DFT results

[rev-vdW-DF2] tetragonal MgTaPt₂ in P4/mmm, no. 123, (110) slab, 10.1 Å film (remark: doubtful): density of states N(E) averaged over approximately EF ± 0.2 eV = 0.603 states/eV per atom
[r²SCAN] L21 TiCu₂Al, (110) slab, 8.4 Å film: density of states N(E) averaged over approximately EF ± 0.2 eV = 0.590 states/eV per atom
[GW (G0W0@r²SCAN)] tetragonal AgInGeSe₄ in I-4, no. 82, neutral In vacancy, 35-atom cell: theoretical energy separation between the highest filled and lowest empty states = 1.038 eV
[HISS] MAX-phase Ti₂AlN, Sb dopant on a Ti site, 1 in 16: density of states N(E) averaged over approximately EF ± 0.4 eV = 0.318 states/eV per atom
[PBEsol] tetragonal Nb₃VIr₄ in I4/mmm, no. 139: E_f = -0.50 eV per atom
[PBEsol] orthorhombic LiVF₄ in Cmmm, no. 65, (100) slab, 9.6 Å film: ⟨dNN⟩ = 1.852 angstrom, slab thickness between the outermost nuclei = 9.447 angstrom, minimum nearest-neighbour distance = 1.684 angstrom
[HSE06] La5YAg4 in P4/mmm, (101) surface, 11.0 Å film (remark: doubtful: it includes the strain energy of another functional's geometry): surface energy γ = 0.96 J m-2
[HSE06] tetragonal BeMg₃S₄ in I-42m, no. 121: calculated density = 2.153 g/cm^3, ⟨dNN⟩ = 2.254 angstrom, average distance d_avg from Mg to the 4 nearest atoms = 2.443 angstrom
[r²SCAN] monoclinic Tl₂Pb₂Se₃ in C2/m, no. 12: E_f = -0.56 eV per atom
[r²SCAN] tetragonal Sc₅SiTe₄ in I4/m, no. 87: theoretical band gap Eg = 0.00 eV
[r²SCAN] Ti3Mo2, (0001) film, about 9 Å thick ({111} on the underlying cubic axes), with V for the outermost Ti (remark: doubtful): WF = 4.13 eV
[r²SCAN] Zr3Fe2Cu in P4/mmm, (110) surface, 6.6 Å film: WF = 4.00 eV
[r²SCAN] Ti3VFe4 in P4/mmm, (110) surface, 8.2 Å film (remark: doubtful: it includes the strain energy of another functional's geometry): surface energy γ = 2.51 J m-2
[r²SCAN+SOC] Sc2AsSe in P4/mmm, neutral Se vacancy, 32-atom cell: density of states N(E) averaged over approximately EF ± 0.4 eV = 0.412 states/eV per atom
[PBEsol] Mg₅Y, (101) thin film, about 13 Å thick ({301} on the underlying tetragonal axes), with Ca for the outermost Mg: WF = 2.94 eV
[PBEsol] Zr2PtSi2 in P4/mbm, (100) surface, 12.7 Å film: density of states N(E) averaged over approximately EF ± 0.2 eV = 0.537 states/eV per atom
[PET-MAD-S 1.6 (machine-learned potential)] Ga2TeS, neutral Ga-on-S antisite in a sheet, 48-atom cell, from the pure elements: formation energy = 2.45 eV
[PBEsol] TiNb3S6 in P6322, N substituting for S, 1 in 24: ΔE_sub = 0.62 eV
[PET-OMat-S (machine-learned potential)] Ni2B in Pnma, (001) surface, 9.3 Å film: surface energy γ = 2.23 J m-2
[r²SCAN] CrPt4PdP in P4/mmm: density of states N(E) averaged over approximately EF ± 0.4 eV = 0.649 states/eV per atom, spin polarization near the Fermi level = 68.80 %, maximum site-projected spin moment = 3.441 μB
[HSE12s] tetragonal Ba₆CaMg in I4/mmm, no. 139, (100) slab, 9.5 Å film: theoretical band gap Eg = 0.00 eV
[r²SCAN] monoclinic TaNbNi₂Al₄ in Cm, no. 8, (010) slab, 3.8 Å film: ⟨dNN⟩ = 2.482 angstrom, slab thickness between the outermost nuclei = 2.782 angstrom, minimum nearest-neighbour distance = 2.411 angstrom
[MS-B86bl] tetragonal Au₅Zn₄Al in P4/mmm, no. 123, Ag dopant on a Zn site (next to 1 Al, 8 Au and 5 Zn), 1 in 16 (remark: doubtful: it includes the strain energy of another functional's geometry): ΔE_sub = 0.19 eV
[HSE06] orthorhombic caesium lead bromide in Cmcm, no. 63, (100) slab, 6.7 Å film: surface energy γ = 0.19 J m-2
[r²SCAN] tetragonal RhSn₂ in I4/mcm, no. 140, Nb dopant on a Rh site, 1 in 8: ΔE_sub = 1.27 eV
[PBEsol] orthorhombic La₂ScTaO₇ in Imma, no. 74: theoretical maximum bandgap in the neighbourhood of the Fermi energy = 3.478 eV, theoretical energy separation between the highest filled and lowest empty states = 3.478 eV
[r²SCAN+rVV10] monoclinic WMo₃S₆Te₂ in Pm, no. 6: unit-cell parameter a = 5.614 angstrom, lattice parameter b = 3.266 angstrom, c = 13.15 angstrom
[HSE06] Ca2BN2Cl in Pnma, (001) surface, 13.4 Å film: electron affinity χ = 2.60 eV
[BEEF-vdW] trigonal Sr₃ZrFe₂O₉ in P-3m1, no. 164, neutral Sr vacancy (site 1 of 2), 45-atom cell: density of states N(E) averaged over approximately EF ± 0.4 eV = 0.291 states/eV per atom, spin polarization near the Fermi level = -10.99 %, cell spin magnetic moment = 20.15 μB, maximum site-projected spin moment = 2.720 μB
[mBEEF] Ba3Pd3Cu, (001) film, about 15 Å thick (on the ordered crystal's own axes): WF = 2.51 eV
[HISS] monoclinic SnSi₆ in C2/m, no. 12: theoretical maximum bandgap in the neighbourhood of the Fermi energy = 0.351 eV, theoretical energy separation between the highest filled and lowest empty states = 0.351 eV
[r²SCAN] In4GaAsSb4 in R3m, (11-20) surface, 4.5 Å film: surface energy γ = 0.38 J m-2